Within rev-vdW-DF2, CH3CNHC adsorbed on Ru(0001) is found to have a d(C_ads–Ru_surf), shortest of 1.97 Å, a d(N_ads–Ru_surf), shortest of 2.21 Å, a C–N bond distance in the adsorbate of 1.41 Å, a N–H bond distance in the adsorbate of 1.03 Å, a r(C–C) within the adsorbate of 1.51 Å and a C–H bond distance in the adsorbate of 1.10 Å.